When B1 silver bromide (+1% biaxial strain in the (111) plane) is calculated with PW91, the minimum optical phonon frequency ω_min at the Γ point (imaginary modes negative) is 66.54 1/cm.

When monoclinic Li₃Mn₄NiO₈ in C2/m is calculated with PBE+U, the calculated gap between occupied and unoccupied bands at the sampled k-points (may overestimate the band gap, reported as 0 below 0.1 eV) is 0.00 eV.

We ran GGA-PBEsol on orthorhombic ordered TiSi₀.₅Ge₀.₅ in Pmma (+4.5% biaxial strain in the (100) plane) and found that its V/N is 17.7 Å3/atom.

When delta′-LiAl3 in Pm-3m (+4.5% shear strain between [001] and [110]) is calculated with CHGNet 0.3.0 (machine-learned potential) (remark: without LO-TO splitting), the highest optical phonon frequency at Γ is 362 1/cm.